Simulation summary

HfCl4 adsorbed on diamond(100)-(2×1), with one H on each dimer atom, coverage 0.99 per nm², intact; HSE06-D3//r2SCAN+rVV10 (remark: not checked against measurements); energy of adsorption, negative when adsorption is favorable: -0.49 eV
gaseous IrCp(CO)(SMe2); ωB97M-V//PBE0-D3(BJ); ground-state 2S+1: 1
beta-Si3N4, germanium substituting for silicon adjacent to carbon substituting for nitrogen, charge -1, on the N site with 3 Si at 1.73 to 1.74 Å, atom: C with 2 Si at 1.73 Å and 1 Ge at 1.80 Å, part of the defect; HSE06 ΔSCF on r2SCAN geometries (remark: such values missed their lab check); C 1s BE shift referenced to the carbon-on-silicon defect with charge 0: -8.91 eV
Mo(110) (clean surface), reaction benzotriazole → C6H5N3* (with its ring open), 1.12 nm² cell, gas at 10 Pa; transition-state theory on r2SCAN+rVV10 (remark: this method missed its lab check on sticking probabilities); log10(net TOF / s⁻¹) at 150 °C, without competing reactions: 4.4; log10(net TOF / s⁻¹) at 250 °C, without competing reactions: 4.3; log10(net TOF / s⁻¹) at 350 °C, without competing reactions: 4.3; log10(net TOF / s⁻¹) at 450 °C, without competing reactions: 4.3
CdSe (P6_3mc), four-layer cubic inclusion on (0001), both faces together; r2SCAN meta-GGA; dilatation normal to the fault plane: 0.004 angstrom; fault-induced potential step ΔV (electron potential energy), crossing towards the cation face: -0.108 eV
α-AlF3(01-12) with one added AlF3 unit, reaction Al(NH3)* + 3 F* → AlF3(NH3)(g) at the added Al atom (originally bonded to 5 F), 1.92 nm² cell; rev-vdW-DF2//r2SCAN+rVV10 (remark: not checked against measurements; a state may be metastable); energy required for desorption of the etch product: 2.25 eV
wurtzite GaN (P63mc), Fe on Ga's site, charge +1, 4 unpaired electrons; r2SCAN meta-GGA; off-center displacement of Fe: 0.01 angstrom
InGaZnO4 in a low-density amorphous state at 5.24 g/cm³, O atom (bonded to 1 Ga and 2 Zn at 1.83 to 2.04 Å), defect-free, quenched sample 6; HSE06 on r2SCAN geometries (remark: such values missed their lab check; a learned potential made the glass; the sign means little, as η is near 1); C_Q(¹⁷O): 4.59 MHz